Calculated properties

formula, symmetry, theory, remark, result
ordered HfSe₁.₅S₀.₅, P-3m1, r²SCAN+rVV10, -, ρ 7.05 g/cm^3; energy relative to competing phases 3 meV atom⁻¹; energy of cohesion 5.70 eV atom⁻¹
LaMoO₃, Pnma, DFT (r2SCAN), -, "maximum local magnetic moment 1.46 μB; magnetisation μ_0M 0.00 T; lowest energy among non-FM spin configurations, referenced to FM -213 meV per magnetic atom"
CsCuZrSe3, Cmcm, DFT (r2SCAN), -, K_0 37 GPa
Cu₂SnS₃, Cc, DFT (r2SCAN), the crystal is unstable, −ΔE_rxn for O₂ uptake 5.89 eV per molecule
TmCuSn, F-43m, DFT (PBE), -, V/N 22.0 Å³/atom
MnNi₆BeTe, Amm2, r²SCAN+rVV10, the magnetic order is undecided, net spin moment 0.69 μ_B/atom
K₃HoO₃, C2/m, DFT (r2SCAN), -, V/N 21.2 Å³/atom
Ge5As2Te8, P-3m1, r²SCAN+rVV10, -, formation energy per atom -0.01 eV atom⁻¹
Ru₂NbO₆, P4₂/mnm, DFT (r2SCAN), -, formation energy per atom -1.78 eV atom⁻¹
MgMn₂Co, P4/mmm, DFT (PBE), -, "maximum local magnetic moment 3.03 μB; magnetisation μ_0M 1.58 T; abs((N_↑ − N_↓)/(N_↑ + N_↓)) at E_F 17 %; lowest energy among non-FM spin configurations, referenced to FM 58 meV per magnetic atom"
Ag₂HgCl₄, P2₁/m, DFT (r2SCAN), -, V/N 24.9 Å³/atom
CsNaO, R-3m, rev-vdW-DF2, -, V/N 23.4 Å³/atom